Simulation summary

HBr on vicinal-silanol-terminated α-quartz SiO2(10-10) (7.6 silanols per nm²), molecular adsorbate, areal density 0.76 nm⁻²
functional: r²SCAN+rVV10
smallest H-acceptor separation among adsorbate-donated Br-H···O hydrogen bonds: 1.63 Å
largest change in Br-H bond length on adsorption: 0.062 Å